SnSi<sub>2</sub>Ge<sub>3</sub> [P3m1], (11-20)-oriented surface, hydrogen-terminated film, 8.0 Å thick by DFT-r2SCAN → calculated smallest direct gap 1.415 eV
monoclinic yttrium sesquioxide by DFT-HSE06 → calculated smallest direct gap 5.864 eV [observed: Y2O3 (cubic, Ia-3): band gap 5.6 eV]